crystal & system & method & Ge-Ge Wiberg bond order (bond to the leaving group) & q_IAO(central Ge) [e] & q_IAO(leaving Ge) [e] & forming-bond Ge–O Wiberg index \\
\hline
the first transition state in the aqueous cleavage of the Ge-Ge bond of GeH(OH)2-GeH3 (a cluster model of germanium) by water (helped by NH3) & 3 further explicit waters, etchant at 1 mol/L, associative path; at this point: Ge-O forms and H transfer & ωB97M-V/SMD//B3LYP-D4 & 0.94 & 1.02 & 0.25 & 0.36 \\